RbMgAs (#129) | r2SCAN+rVV10 with independent particles and r2SCAN+rVV10's gap, where absorption reaches 1 per μm (remark: by direct transitions alone, 0.14 eV above the indirect gap) | optical absorption edge taken at α = 1 μm⁻¹ 1.79 eV
α-cesium tin tribromide | DFT-r2SCAN | ρ_calc 4.13 g/cm³ | signed distance to the hull of all other phases (positive above) -4 meV atom⁻¹ | E_coh 2.94 eV atom⁻¹